Calculated properties

r2SCAN gives the (120) face of Mn₄FeAs₄ (I4/m, tetragonal) a surface energy of 0.57 J/m2.

r2SCAN gives the (211) surface of Ta3Os (Pm-3n) a surface energy of 3.23 J/m2.

r2SCAN gives the (415̄0) face of Si₁₃C₁₄P (R3, rhombohedral) a surface energy of 2.93 J/m2.

r2SCAN gives the (331) face of ErIrBe₄ (F4̄3m, cubic) (remark: may be polar) a surface energy of 2.12 J/m2.

r2SCAN predicts that the (101̄0) face of 4H-GaP has a surface energy of 1.02 J/m2. Measurements on GaP (F-43m) find a surface energy of 0.94 J/m² ((110) face, fracture energy, fracture experiments).

r2SCAN predicts that the (202̄1) face of SrZn₄Ge (P6̄m2, hexagonal) has a surface energy of 0.68 J/m2.

r2SCAN+rVV10 gives the (213̄0) face of wurtzite MgTe a surface energy of 0.44 J/m2.

r2SCAN+rVV10 gives the (10-10) surface of TlBiTe2 (P63/mmc) a surface energy of 0.39 J/m2.

r2SCAN+U gives the (211̄) face of Lu₂MoO₆ (P2/c, monoclinic) a surface energy of 0.96 J/m2.

r2SCAN gives the (0001) face of Ni₃GaTeSe (P6₃mc, hexagonal) a surface energy of 0.08 J/m2.

r2SCAN+U predicts that the (111) surface of LuCu6Ta7O22 (C2) has a surface energy of 1.21 J/m2.

LDA predicts that the (111) face of Er₃MgHg₄ (Im3̄m, cubic) has a surface energy of 1.28 J/m2.

r2SCAN predicts that the (201̄) face of SrPt₂Ge₂ (P2₁/c, monoclinic) has a surface energy of 0.97 J/m2.

r2SCAN gives the (0001) surface of Si3Te2O12 (R-3) a surface energy of 1.17 J/m2.

r2SCAN gives the (110) surface of HgCd3In2As2S4 (P1) a surface energy of 0.32 J/m2.

r2SCAN+rVV10 predicts that the (111) face of ZnSnAs₂ (P4̄2c, tetragonal) (remark: may be polar) has a surface energy of 0.91 J/m2.

r2SCAN+rVV10 predicts that the (001) surface of ZrTa2S6 (C2/m) has a surface energy of 0.19 J/m2.

r2SCAN gives the (001) face of NbSiSe (P4/nmm, tetragonal) a surface energy of 0.06 J/m2.

r2SCAN gives the (210) face of Nb₂Ni (P4₂/mnm, tetragonal) a surface energy of 2.67 J/m2.

r2SCAN+U gives the (211̄) face of Lu₇BiMo₄O₂₄ (P1, triclinic) a surface energy of 0.89 J/m2.

r2SCAN gives the (311) face of MgAl₂S₄ (Fd3̄m, cubic) a surface energy of 0.70 J/m2.

r2SCAN predicts that the (011̄8) face of InGaTeSe (R3m, rhombohedral) (remark: perhaps lowered by a distortion) has a surface energy of 0.40 J/m2.

r2SCAN gives the (11-23) surface of MoZn2 (P63/mmc) a surface energy of 2.11 J/m2.

r2SCAN predicts that the (111) face of LiScNiSi (F4̄3m, cubic) (no spin) (remark: may be polar) has a surface energy of 1.47 J/m2.

r2SCAN+rVV10 gives the (110) face of Tl₂LaBr₅ (Pnma, orthorhombic) a surface energy of 0.31 J/m2.

r2SCAN+U gives the (112̄6) face of ZnNi(BO₃)₂ (R3̄, rhombohedral) (no spin) a surface energy of 1.87 J/m2.

r2SCAN+rVV10 predicts that the (011) surface of (SF3)(BF4) (Pnma) (remark: perhaps lowered by a distortion) has a surface energy of 0.11 J/m2.

r2SCAN+rVV10 predicts that the (010) face of WTe₅ (Cmcm, orthorhombic) has a surface energy of 0.16 J/m2.

r2SCAN predicts that the (100) face of Cu₁₀Si₃ (P4̄3m, cubic) has a surface energy of 1.45 J/m2.

r2SCAN predicts that the (100) face of LiCa₅BiS₂F₁₀ (I4mm, tetragonal) has a surface energy of 0.63 J/m2.

r2SCAN+rVV10 predicts that the (111̄) face of NO₂F (Cc, monoclinic) has a surface energy of 0.10 J/m2.

r2SCAN gives the (160) face of AlN (Pmn2₁, orthorhombic) a surface energy of 2.44 J/m2.